Calculated properties

When the (100) TlSe-type indium monotelluride surface is calculated with r2SCAN, the surface energy is 0.2 J/m2.
We ran r2SCAN+rVV10 on the (100) Se1 Te1 W1 surface (space group C2/m) and found that its work function is 4.8 eV.
We ran r2SCAN+DMFT at 600 K, paramagnetic on Sr5Mn2N6 (space group C2/c) (double counting: following, bands: r2scan, kelvin: 600) and found that its paramagnet's gap by DMFT is 0.0 eV and its largest instantaneous local moment along one axis by DMFT is 2.52 μB.
When CsCl-type rhodium aluminide is calculated with r2SCAN, the volume is 13 Å³/atom.